Computed values

According to r2SCAN+D3(BJ), W3VS7Te (P1, triclinic) has a lattice constant a of 3.216 Å, a lattice constant b of 5.556 Å and a lattice constant c of 12.90 Å.

At the MACE-MPA-0 (machine-learned potential) level, a substitutional manganese impurity at the vanadium site (Mn_V) in Ti4VN4 (I4/m, tetragonal) (1 in 4) shows a substitution energy of 1.15 eV.

At the r2SCAN meta-GGA level, Ag2GeS2Se (100) (Cmc2_1, orthorhombic) (11.8 Å film) shows a computed band gap of 1.45 eV.

At the r2SCAN meta-GGA level, Hf5ZrIr4Cu2 (C2/m, monoclinic) shows a volume of 17.2 Å³/atom.

According to DFT (PBEsol), Zr2MoRh (Fm-3m, cubic) has a volume of 17.4 Å³/atom.

At the DFT (PBEsol) level, a neutral bismuth vacancy (VBi) in Ba3Bi4O12 (Im-3, cubic) (38-atom cell) shows a mean outward shift of the defect site's first shell of neighbours of 0.146 Å and a largest shift of a host atom of 0.273 Å.

According to HISS, a neutral rubidium vacancy (VRb) in Rb2TeO2F4 (I4/m, tetragonal) (36-atom cell) (remark: doubtful: the run may have ended in a false, metastable or unconverged electronic or spin state) has a computed widest gap near the Fermi level of 5.633 eV, a computed gap between filled and empty levels of 0.000 eV and a largest spin moment on one atom of 0.206 μB.

According to DFT (PBEsol), V2Mn3Al (110) (P4/mmm, tetragonal) (8.1 Å film) (remark: doubtful) has a surface energy of 2.87 J/m2.

According to r2SCAN meta-GGA, a neutral tellurium vacancy (VTe) (6-fold site) in Ba3Ge2Te6 (I4/mmm, tetragonal) (33-atom cell, from the pure elements) has a formation energy of 0.43 eV.

At the vdW-DF3-opt1 level, ordered W0.5Mo0.5Ge2 (110) (P4/mmm, tetragonal) (11.7 Å film) shows a density of states within about 0.2 eV of the Fermi level of 0.649 states/eV per atom.

According to rMS-RPBEl, a neutral platinum vacancy (Vac_Pt) (site 2 of 4) in VPt4SSe9 (P3m1, trigonal) (45-atom cell) has a density of states within about 0.4 eV of the Fermi level of 0.372 states/eV per atom, a spin polarisation near the Fermi level of 24.48 %, a net spin moment of the cell of 5.321 μB and a largest spin moment on one atom of 1.747 μB.

According to PET-MAD-S 1.6 (machine-learned potential), the (110) surface of SrCa2Au3 (P4/mmm) (10.3 Å film) has a surface energy of 0.65 J/m2.

At the PET-MAD-S 1.6 (machine-learned potential) level, a substitutional gold impurity at the tin site (AuSn) in kesterite Cu2ZnSnS4 (1 in 4) shows a substitution energy of 2.20 eV.

At the DFT (PBEsol) level, a neutral lead vacancy (VPb) (site 3 of 6) in Pb6SnSSe6 (Cm, monoclinic) (42-atom cell) shows a computed gap between filled and empty levels of 0.000 eV.

At the DFT (PBEsol) level, MoCoNi2Si5 (Imm2, orthorhombic) shows a density of states within about 0.2 eV of the Fermi level of 0.546 states/eV per atom.

At the MACE-MPA-0 (machine-learned potential) level, In2GaAlSe6 (001) (C2/c, monoclinic) (5.3 Å film) shows a surface energy of 0.12 J/m2.